Calculated properties

compound & space group & theory & specific surface energy [J/m2] \\
\hline
TaW$_{7}$ (321) & Im$\bar{3}$m & r2SCAN+rVV10 & 4.2 \\